At the DFT (PBEsol) level, Sn2GeSiO8 (space group C2) (remark: doubtful: two programs disagree under PBEsol) shows a Hill-averaged Poisson ratio of 0.007.
At the r2SCAN meta-GGA level, rock-salt ZrC (space group Fm-3m) shows a Hill-averaged Poisson ratio of 0.202, a longitudinal sound velocity v_l (polycrystalline) of 8.370 km s⁻¹, a polycrystalline transverse sound velocity of 5.113 km s⁻¹ and a Debye temperature Θ_D from the average sound velocity of 713.5 K. Measurements on ZrC (Fm-3m) find a Poisson's ratio of 0.196, a longitudinal speed of sound of 8.24 km/s (298 K) and a Debye temperature of 700 K (from elastic constants, per gram-atom of alloy).